DFT results

HCOO* on Rh(111) with C5H5 preadsorbed at 1.3 nm⁻² (1.57 nm² of surface per periodic cell) was studied in rev-vdW-DF2 (remark: this method missed its lab check on clean surfaces; the clean surface's cell may differ in width), where its change in E<sub>ads</sub> with respect to the pristine surface (positive = less strongly bound) equals -0.12 eV.

Within LAK + Landauer transport, Cu at the Σ3 (112)[1-10] symmetric tilt grain boundary (coherent twin) in bcc W (substituting for W, 8.13 solute atoms per nm²) (remark: the same calculation in r2SCAN missed its lab check on pure metals' clean boundaries; the functionals differ widely on the added resistance; may not be converged) is found to have a ΔRA relative to the clean boundary of 0.44 fΩ m², a Sharvin-corrected specific resistance of 1.55 fΩ m², a mean probability of electron backscattering at the interface of 53.1 % and a ballistic Landauer conductance per unit area of 0.3434 ×10¹⁵ S/m².

Within r²SCAN, an Y<sub>Zr</sub>-Ta<sub>Hf</sub> pair in ordered Hf<sub>0.5</sub>Zr<sub>0.5</sub>O<sub>2</sub> (No. 7) (polar orthorhombic phase, Hf and Zr in alternate (001) planes, charge 0, atom: Ta with 7 O at 1.93 to 2.26 Å, part of the defect) is found to have a ground-state Bader charge of Ta of 2.93 e.

Within HSE06 + transition-state theory with r²SCAN prefactors, H interstitial in amorphous In-Ga-Zn-O (In:Ga:Zn = 1:3:2) (mean across sites) (remark: a learned potential made the glass; not checked against measurements) is found to have a lg(k/s⁻¹) of the lowest-barrier H⁺ hop to a different O at 100 °C, charge state +1 of 4.2.

Within BEEF-vdW on rescaled rev-vdW-DF2 geometries, subsurface interstitial H under the Si-terminated MnP-type RhSi(011) surface (with b < a < c, 10.1 H/nm² adsorbed layer (8 per cell), its most weakly bound atom at the lowest-energy site at depths up to 2.15 Å, the rest of the layer staying on the surface) (remark: the same calculation in rev-vdW-DF2 missed its lab check on pure metals) is found to have an E − E(H on surface) of 0.91 eV.

Within r²SCAN, a Zn atom (bonded to 4 O; 3.67 Å from the defect) at an O vacancy holding two H (charge 0; as two H on metals; the missing O was bonded to 1 In and 2 Ga; nearest metals In at 1.9 Å, Ga at 2.0 Å, Ga at 2.5 Å, Ga at 3.2 Å and Ga at 3.6 Å) in amorphous In-Ga-Zn oxide (In:Ga:Zn = 2:3:1) (remark: not checked against measurements; a learned potential made the glass; includes a lasting rearrangement of the glass; with the core hole its sign may differ) is found to have an initial-state Zn 1s binding energy relative to the average for zinc in the defect-free film of -0.15 eV and a defect-induced initial-state shift in the Zn 1s binding energy of the same atom of -0.08 eV.

A neutral Al atom on C's site in diamond(110):H (cell cross-section 1.07 nm² parallel to the surface) was studied in r²SCAN+rVV10, where its Bader atomic charge of Al in layer 1 equals 2.35 e, its Bader charge of Al in the third atomic layer equals 2.41 e, its net atomic charge of Al from Bader analysis, fourth atomic layer equals 2.41 e, its q<sub>Bader</sub>(Al), fifth atomic layer equals 2.41 e and its Bader charge of the Al atom (in the top atomic layer, without that site's H) equals 2.23 e.

a reaction intermediate of Rh(CH<sub>3</sub>)F<sub>5</sub> + Al(CH<sub>3</sub>)<sub>3</sub> → Rh(CH<sub>3</sub>)<sub>2</sub>F<sub>4</sub> + Al(CH<sub>3</sub>)<sub>2</sub>F (ligand exchange, gas phase) (quartet, whose only reacting bonds are the old Al-C and the new Al-F, off the path) was studied in ωB97X-D3(BJ), where its r(F–Al) for the extra bond linking the two reactants equals 1.73 angstrom, its Mayer bond index of the additional F–Al bond joining the two reactants equals 0.73, its net Hirshfeld charge on the first reactant moiety equals -0.66 e and its net spin population (α − β) on the first reactant moiety equals 1.06.

Within r²SCAN+rVV10, a short-circuited metal-insulator-metal stack (metal: W(110), insulator: wurtzite Zn<sub>0.67</sub>Mg<sub>0.33</sub>O(0001)) (8 cation planes thick, ordered alloy with zigzag chains of the rarer cation, bcc W strained to fit the film, single domain, at the interface that the polarization points toward) (remark: not checked against measurements; the electrode is strained by up to 5.7%; an interface reacted; the film reconstructed here) is found to have a 2D density of O(film)···W(electrode) close contacts of 3.7 per nm², a shortest distance from a film oxygen atom to an electrode tungsten atom of 2.04 angstrom, a ⟨d⟩ of O(film)–W(electrode) contacts of 2.07 angstrom, a 2D density of Zn(film)···W(electrode) close contacts of 20.8 per nm², a shortest distance from a film zinc atom to an electrode tungsten atom of 2.61 angstrom and a ⟨d⟩ of Zn(film)–W(electrode) contacts of 2.88 angstrom.

Within r²SCAN+rVV10, the band of the Zr-O stretch of OH bonded to Zr (one mode per cell) at the reacting site after the step Zr-O-H* + Hf(NMe2)4 → Zr-O-Hf(NMe2)3* + HNMe2 (earlier: ZrCl4 binds at O-H and loses Cl as HCl, then H2O replaces the grafted group's Cl with OH, releasing HCl (three times)) on α-cristobalite SiO<sub>2</sub>(101) surface with 4.9 single silanol groups per nm² (cell covering 1.6 square nanometres) (remark: the product may have lower forms; less sure, as it couples to atoms that were held) is found to have a band composition (share of the assigned motion) of 53 %.

Within r²SCAN on r²SCAN+rVV10 geometries, a surface Ge atom (bonded to 2 Ge, and to O of the adsorbate; 0.8 Å below the adsorbate-free surface's top heavy atom) beside adsorbed atomic O on bare Ge(100), with buckled dimers (p(2×2)) (coverage 0.78 per nm²) (remark: a bond of the surface opens) is found to have a ground-state Bader charge of Ge of 0.74 e.

Within r²SCAN+rVV10, parallel bilayer GaSe sliding from the AbbA BccB to the AbbA CaaC configuration (strain: -2% biaxial, stacking order: bottom → top, anions: uppercase) (remark: this method missed its lab check) is found to have a width of a shear domain wall in the Frenkel–Kontorova model of 4.79 nm.

Within DD-RSH-CAM, the B<sub>O</sub> defect in zircon-type O<sub>4</sub>SiZr is found to have a minimum B–Si interatomic distance in charge state -3 of 1.79 angstrom and an off-centre displacement of the B atom at charge -3 of 0.16 angstrom.

Within HSE06 ΔSCF on r²SCAN+rVV10 geometries, an I atom (bonded to Ti) of intact adsorbed TiI4 on clean α-Al<sub>2</sub>O<sub>3</sub>(0001) (coverage 0.73 × 10¹⁴ cm⁻²) (remark: its lab check passed, but had no case like this; partly dissociated, with a bond stretched by over 18%; at best metastable, as a reacted form is lower; less sure, as electrons probably drifted into a level that the hole pulls down) is found to have an I 3d5/2 core-level binding energy (CLBE, from the surface's pre-adsorption vacuum level, aligned to one measured peak) of 624.07 eV.

Within r²SCAN, a N<sub>i</sub>-N<sub>i</sub> pair in AlN (charge -2, Cs symmetry, atom: the defect's N with the longer distance to its nearest N, with 1 N and 4 Al as neighbours) is found to have an on-site IFC along the stiffest principal axis (rest of the lattice fixed) of 36.2 eV/Å², an on-site IFC (intermediate axis, other atoms fixed) of 21.9 eV/Å² and an on-site IFC (softest axis, other atoms fixed) of 5.44 eV/Å².

atomic H adsorbed on Al/Ni-terminated NiAl(110) precovered with 3.0 (EtCp) per nm² (1.64 nm² of surface per periodic cell) was studied in rev-vdW-DF2, where its shortest H–Ni bond length between adsorbate and surface equals 1.69 angstrom and its shortest H–Al bond length between adsorbate and surface equals 1.99 angstrom.

Within HSE, a near-interface Si vacancy in SiO<sub>2</sub>/Si<sub>0.75</sub>Ge<sub>0.25</sub>(110) with the Si<sub>0.75</sub>Ge<sub>0.25</sub> strained to match Si (8.7-Å depth into Si<sub>0.75</sub>Ge<sub>0.25</sub> relative to interface 1, bonded to 4 Si atoms) (remark: one site in one model; shallow levels aren't counted; a nearby site is lower; a lower state of another sort isn't counted) is found to have a q(E<sub>F</sub> = E<sub>VBM</sub>), Si<sub>0.75</sub>Ge<sub>0.25</sub> of 0.00 e and a thermodynamically stable charge state at E<sub>F</sub> = E<sub>CBM</sub> in Si<sub>0.75</sub>Ge<sub>0.25</sub> of -2 e.

Within r²SCAN+rVV10, a rearranged form of fluorinated hexagonal La2O3(0001), with F, after adsorbing 3.3 HF per nm² (1.20 nm² cell) (remark: a rebuilt layer, which a real surface needn't reach; from a provisional projection) is found to have a pre-modification ⟨ICOHP(O–La)⟩ over unbroken backbonds of outward-displaced surface O coordinated by 1 added H of -4.11 eV and a mean ICOHP of unbroken O–La backbonds after surface modification (lifted surface O bound to 1 added H) of -2.73 eV.

Within r²SCAN, a Ga atom (bonded to 4 O; 3.69 Å from the defect) at an O vacancy with one H 2.2 Å away (charge -1; as H on metal; the missing O was bonded to 2 Ga and 1 Zn; the metals nearest to the vacant site are Ga at 1.6 Å, Ga at 1.6 Å, Zn at 2.1 Å, Ga at 3.2 Å and Zn at 3.4 Å) in amorphous InGaZnO4 (cooled at 3 K/ps) (remark: such values missed their lab check; a learned potential made the glass; metals trap two of the electrons, and in HSE06 such forms are almost never as stable as charge +1) is found to have a ⁷¹Ga quadrupole coupling constant (C_Q) of -20.4 MHz and a quadrupole asymmetry parameter η of 0.67.

Within r²SCAN+rVV10, a surface Hf atom (bonded to 3 O and 4 F, and to N of the adsorbate; 2.7 Å below the adsorbate-free surface's top heavy atom) beside intact adsorbed N2 on amorphous HfO2 with 6.7 F per nm² (coverage 0.84 per nm²) (remark: one small patch, and a learned potential made the glass; the surface is metastable, as it has a lower form) is found to have a d<sub>min</sub>(Hf–O) of 1.96 angstrom, a longest Hf–O bond length of 2.03 angstrom, a d<sub>min</sub>(Hf–F) of 2.19 angstrom, a longest Hf–F bond length of 2.64 angstrom and a bond length between surface Hf and adsorbate N of 2.53 angstrom.

Within HSE06-D3(BJ)//r²SCAN+rVV10, the reaction Hf* + 4 F* + 3 Hacac(g) → Hf vacancy + HfF(acac)3(g) + 3 HF(g) at a top Hf atom (originally bonded to 6 F) on (-111) surface of HfF<sub>4</sub> (simulation cell with a 1.78 nm² cross-section parallel to the surface) (remark: r2SCAN+rVV10 missed its lab check on which materials etch) is found to have an overall reaction energy per atom removed of 2.55 eV.

the reaction Ni(CH2CHCH2)(Cp)* → Ni(Cp)* + CH2CHCH2* on Ni-terminated δ-Ni2Si(100) (axes b < a < c) precovered with 3.8 Cl per nm² (1.05 nm² of surface per periodic cell) was studied in r²SCAN+rVV10//rev-vdW-DF2 (remark: the same calculation in rev-vdW-DF2 missed its lab check on clean surfaces' barriers; the barrier may be too high, as the path starts above the reactants' lowest state; the layer rearranges into a higher form than its reference, and a lower one may exist), where its transition-state level on the energy profile, with the gas-phase reactant as zero equals -2.08 eV.

Within PBEsol on HSE06 geometries, Cr on Ti's site in anatase TiO2 (I41/amd) (charge -1, spin 3/2, about D2d symmetry, nucleus: Cr with 6 O at 1.97 to 1.98 Å, part of the defect and with the most spin) (remark: not checked against measurements) is found to have a nuclear quadrupole coupling e²qQ/h of ⁵³Cr of 5.70 MHz.

interstitial H in amorphous In-Sc oxide (In:Sc = 5:1) (mean over sites) was studied in DD-PBE0 (remark: a learned potential made the glass; not checked against measurements; only 4 of 12 sites gave a value; in r2SCAN it would probably ionise first at most sites), where its smallest single-jump barrier for metal-bonded H to form a hydroxyl group, charge state -1 equals 1.03 eV.

Decohesion between adjacent (10-10) planes in CSi (No. 186) (6H polytype, a cut that shares one atomic plane's atoms between the two sides, with Si and C outermost on both sides) was studied in r²SCAN (remark: this cut was chosen for its relaxed work, and a flat one may break fewer bonds), where its largest magnetic moment on any atom after rigid separation by 1.4 Å equals 0.27 Bohr magnetons, its largest magnetic moment on any atom after rigid separation by 1.9 Å equals 0.40 Bohr magnetons, its largest magnetic moment on any atom after rigid separation by 2.6 Å equals 0.43 Bohr magnetons and its largest magnetic moment on any atom after rigid separation by 3.6 Å equals 0.44 Bohr magnetons.

An O atom (bonded to 1 In and 3 Ga at 1.88 to 2.25 Å) in a-InGaO (In:Ga = 1:1) (quenched, defect-free, sample ID 6) was studied in r²SCAN (remark: such values missed their lab check; a learned potential made the glass), where its C_Q(¹⁷O) equals 2.82 MHz and its quadrupole asymmetry parameter η equals 0.53.

a shorted capacitor of wurtzite Al0.67Sc0.33N (0001) between Al(111) electrodes (8 cation planes thick, ordered alloy with zigzag chains of the rarer cation, fcc Al strained to fit the film, abrupt single-domain model, polarized from bottom to top, with one N moved from the film's outermost layer into the electrode at the bottom interface, one per 55 Å², neutral cell) was studied in PBEsol on r²SCAN+rVV10 geometries (remark: not checked against measurements; an electrode reconstructed), where its energy with that N displaced into the electrode, relative to leaving it in place equals 1.63 eV.

a silicon dangling bond back-bonded to three nitrogen atoms near the interface of Si<sub>3</sub>N<sub>4</sub> on polar Al<sub>0.25</sub>Ga<sub>0.75</sub>N faces (5.1 Å into the amorphous Si3N4 from interface 2, the N face, (000-1), of Al0.25Ga0.75N against Si3N4, total charge 0, reaction: among the atoms of Si-H + NH3, a step that breaks Si-H, Si-H and N-H and forms Si-H, Si-H and H-N) was studied in HISS + transition-state theory with a kT/h prefactor (remark: one path at one site in one model; a more direct path may be much lower; not checked against measurements), where its order of magnitude, log10(k/s⁻¹), of the forward rate with zero-point vibrational energy correction at 125 °C equals -8.9, its order of magnitude, log10(k/s⁻¹), of the forward rate with zero-point vibrational energy correction at 400 °C equals 0.3, its log10 of the ZPE-corrected reverse rate constant in s⁻¹ at 125 °C equals -8.9 and its log10 of the ZPE-corrected reverse rate constant in s⁻¹ at 400 °C equals 0.3.

Within r²SCAN molecular dynamics, one impact of a neutral 25 eV O atom on bare Ru(0001) (incident along the normal, aimed at a point 0.1 Å from the highest Ru atom, on a line that passes 0.10 Å from Ru at the top and 1.48 Å from Ru 2.0 Å below the top, slab at 0 K, depths below the host's highest atom, negative above it) (remark: the pseudopotentials make the closest collision's repulsion too high; one trajectory, not a mean) is found to have an E<sub>kin</sub>,slab(t = 22.3 fs) of 9.36 eV, an E<sub>kin</sub>,slab(t = 67.6 fs) of 3.60 eV and an E<sub>kin</sub>,slab(t = 109.6 fs) of 3.61 eV.

An O atom (neighbours Ga at 1.88 Å (which has 4 O), Ga at 1.88 Å (4 O), Ga at 2.03 Å (5 O); 3.34 Å from the defect) at an O vacancy (charge 0; the missing O was bonded to 2 Ga and 2 Zn; nearest metals Zn at 2.1 Å, Ga at 2.2 Å, Ga at 2.2 Å, Zn at 2.3 Å and Ga at 3.5 Å) in a-GaZnO (Ga:Zn = 2:1) was studied in r²SCAN (remark: not checked against measurements; a learned potential made the glass; with the core hole its sign may differ), where its initial-state O 1s binding energy relative to the average for oxygen in the defect-free film equals 0.13 eV and its defect-induced initial-state shift in the O 1s binding energy of the same atom equals -0.95 eV.

Within r²SCAN, N on O's site next to interstitial H in cubic Y2O3 (Ia-3) (charge 0, C1 symmetry, local vibrational mode: the 2nd highest of 3, a bend or wag of H across its bond to N) is found to have a fraction of the mode's kinetic energy localized on the defect's H atom of 0.96, a fraction of the mode's kinetic energy localized on the defect's N atom of 0.02 and a tilt of the defect H atom's oscillation direction away from ⟨111⟩ of 25 degrees.

Within r²SCAN, Be interstitial at the As-core 30° Shockley partial dislocation in AsB (No. 216) (Burgers vector 1/6⟨112⟩, line along ⟨110⟩, glide plane (111), core structure: glide set, with its core atoms paired along the line, one defect per 13.5 Å of line) is found to have a Be nearest-neighbour distance at the dislocation core (q = 0) of 2.00 angstrom, a net atomic charge of Be at the dislocation core from Löwdin population analysis, charge state 0 of 1.49 e, a distance from the dislocation core center to the most stable site, q = 0 of 1.7 angstrom and a percentage excess in Voronoi volume, in the pristine core, at its preferred site in charge state 0 of 3.6 %.